Be2P2Se6 (P-1, No. 2); HSE06+D3; calculated least direct gap: 1.91 eV; density: 4.47 g/cm³; energy above competing phases: 98 meV/atom
Li4TaO4F (C2/m, No. 12); HSE06; calculated least direct gap: 4.54 eV
lanthanum borogermanate stillwellite (P31, No. 144); HSE06; calculated least direct gap: 6.10 eV
LaAlF6 (R-3, No. 148); HSE06; calculated least direct gap: 9.17 eV
CsLiO (Pnma); HSE06+D3; calculated least direct gap: 4.05 eV; density: 4.79 g/cm³; energy above competing phases: 55 meV/atom
delafossite YCuO2 (R-3m, No. 166); HSE06; calculated least direct gap: 4.01 eV
BeTe (F-43m); HSE06; calculated least direct gap: 4.48 eV; vs observed: smallest direct gap = 4.1 eV (298 K)
Na4ZnO3 (C2/m, No. 12); HSE06; calculated least direct gap: 3.10 eV